formula & method & specific surface energy [J m⁻²] & potential for clearing [eV] & averaged surface stress [N/m] & absolute chemical potential offset from the nearest phase boundary [eV] & energy of the segregated relative to the unsegregated state [eV] \\
\hline
Al impurity in strained Si(001) under As (ε = +1%, Δμ_As = −0.08 eV) & LDA & 0.519 & -0.913 & 1.95 & 0.83 & -0.532 \\